Calculated properties

When ScRhCu<sub>2</sub> (I4/mmm) is calculated with DFT (r2SCAN), the lattice constant a is 3.685 angstrom, the c-axis lattice parameter is 8.251 angstrom, the calculated density is 8.150 g/cm3, the mean nearest-neighbour (NN) spacing is 2.606 angstrom and the min. internuclear distance is 2.606 angstrom. When La<sub>5</sub>Si<sub>3</sub>O (P6<sub>3</sub>/mcm) is calculated with DFT (r2SCAN), the lattice constant a is 8.946 angstrom and the c-axis lattice parameter is 6.724 angstrom.